DFT results

We ran r2SCAN+rVV10 on one O2 molecule on free-standing monolayer h-BN with a six-atom hole (one ring) whose 6 rim atoms each carry one H (remark: the molecule can also react with the sheet) and found that its zero-point vibrational energy (ZPVE) correction at the penetration transition state, referenced to the free gas is 0.036 eV.